one Br atom on free-standing pristine monolayer 1H-WS2 (where it lands) was studied in HSE06-D3(BJ) on r2SCAN+rVV10 geometries, where its net spin moment equals 1 μB and its theoretical gap between the filled and empty levels at Γ (in a periodic sheet of 81 atoms) equals 1.28 eV.
a single oxygen vacancy near the interface between (100)-oriented orthorhombic Hf$_{0.5}$Zr$_{0.5}$O$_2$ and the amorphous Al$_2$O$_3$ beneath it (0.1 Å into the orthorhombic Hf0.5Zr0.5O2 from interface 2, at a site bonded to 1 Al + 1 Hf + 1 Zr) was studied in HSE06 (remark: one site in one model), where its net spin moment (charge state +2) equals 0.00 μB and its shortest distance across the vacancy, Al-Hf (charge state +2) equals 3.53 Å.
Within HSE06, an As dangling bond with one As, one Ga and one In back-bond, its As atom replaced by Se, near the interface of Al$_2$O$_3$ on As-terminated In$_{0.5}$Ga$_{0.5}$As(001) (within In$_{0.5}$Ga$_{0.5}$As at 1.3 Å from interface 2, formed by Al$_2$O$_3$ and the lower In$_{0.5}$Ga$_{0.5}$As(001) surface terminated by arsenic) (remark: one site in one model) is found to have a net spin moment (charge state -1) of 1 μB, a length of the Se atom's shortest bond, to Ga (charge state -1) of 2.445 Å, an intrinsic atomic orbital (IAO) charge of the Se atom (charge state -1) of -0.28 e and a largest Hirshfeld spin of one atom, on As (charge state -1) of 0.56 μB.
Within HSE06, gallium on the arsenic site near the HfO$_2$/GaAs(110) interface (1.1 Å into the GaAs from interface 1, the upper (110) face of GaAs against HfO$_2$, site bonded to 3 Ga + 1 Hf) (remark: one site in one model) is found to have a net spin moment (charge state -2) of 0.00 μB, a length of the Ga atom's shortest bond, to Ga (charge state -2) of 2.419 Å and an intrinsic atomic orbital (IAO) charge of the Ga atom (charge state -2) of -0.64 e.